1. (001)-oriented cubic ReSTe surface (space group No. 216), film thickness 15.1 Å: HSE work function 4.82 eV
2. Ta2NbC3 (space group Immm), (001) surface, 9.5 Å film: GGA-PBEsol work function 4.22 eV